When interstitial oxygen in low-density amorphous InGaZnO$_4$ (4.75 g/cm³) (at a site where it rests at charge 0 as a peroxide ion, with O bonded to Ga at 1.90 Å, In at 2.28 Å, and O bonded to Zn at 2.15 Å, In at 2.25 Å, In at 2.26 Å) is calculated with HSE06 (relaxed in HSE06) (remark: a learned potential made the glass; not checked against measurements, and a related check on crystals missed; one site in one model; includes a lasting rearrangement of the glass), the U_eff is -0.78 eV.